Simulation summary

trimethylsilylated α-cristobalite SiO2(101) (2.4 OSiMe3/nm², 2.4 OH/nm²), C atom (in C2H4O; bonded to H, O and C, and to C of the surface) of reacted MeCHO (turned into C3H7O (with CH3 from the slab, on Si)), θ = 0.61 nm⁻² by PBEsol ΔSCF on r2SCAN+rVV10 geometries (remark: its lab check passed, but had no case like this; one of several forms of this termination; other products may be lower) -> core-level C 1s binding energy (from the vacuum level of the adsorbate-free surface, calibrated to one measured line) 291.63 eV